PET-OMat-S (machine-learned potential) gives a 2D sheet of GaTe (gallium telluride) a mean in-plane Young's modulus of the sheet of 53.46 N/m. vdW-DF-C09 predicts that AlBN2 (No. 160) has a computed band gap of 3.1 eV. optB88-vdW predicts that ScIn2AlN4 (No. 99) (remark: doubtful: it includes the strain energy of another functional's geometry) has an energy of formation of -0.9 eV/atom. DFT-PBEsol predicts that SrYCo4C4 (No. 22) (under biaxial strain of -3% in the (001) plane, other dimensions fixed) has a mean distance to the nearest neighbour of 2.010 Å, a shortest distance from C to its first shell of neighbours of 1.838 Å and a longest distance from C to its first shell of neighbours of 1.941 Å.